Simulation summary

crystal	symmetry	system	method	result	experiment
BiFeO3	R3m	-	revPBE	magnetic moment 0.66 μB/atom	BiFeO3 (perovskite): saturation moment per atom 0.01 μB (in a saturating field, 5 K, weak ferromagnetism of canted antiferromagnet, epitaxial film, SQUID magnetometry)
PtNi5Al2	R-3m	-	PET-OMat-S (machine-learned potential)	volume 12.0 Å³/atom	-
monoclinic Li3 Ni2 O6 Sb1	C2/m	-	DFT-LDA	mean distance from the Ni site to its 6 nearest neighbours 2.048 Å	-
hexagonal ordered Ta₀.₄Nb₀.₆P	P6̄m2	-	DFT (PBEsol)	volume 15.5 Å³/atom	-
Ge3Sn2Te5	C2/m	-	PET-MAD-S 1.6 (machine-learned potential)	formation energy -0.10 eV/atom	-
tetragonal Cl1 F1 Na2	P4/mmm	-	DFT (PBEsol)	formation energy -2.15 eV/atom	-
orthorhombic ordered Sc₀.₆In₀.₂Al₀.₂N	Imm2	biaxially strained by +0.75% in the (001) plane	DFT (PBE)	longest distance from In to its first shell of neighbours 2.320 Å; strain normal to the (001) plane -0.365 %	-
Ta2CN	P-6m2	-1.2% uniaxial strain along [0001]	DFT (PBEsol)	density of states within about 0.2 eV of the Fermi level 0.511 states/eV per atom; mean Fermi velocity 3.968 10⁵ m/s	-
CrOBr	-	sheet	r2SCAN meta-GGA	largest spin moment on one atom 2.896 μB	-
SrSc2TiO6	R32	-	DFT (PBE)	calculated band gap 2.27 eV	-
hexagonal Si1 W1	P6̄m2	-	DFT (PBE)	density of states within about 0.2 eV of the Fermi level 0.328 states/eV per atom; mean Fermi velocity 4.779 10⁵ m/s	-
ferroelectric LiTaO₃	-	-	DFT (PBEsol)	energy relative to the Cmcm structure -190.6 meV/atom	-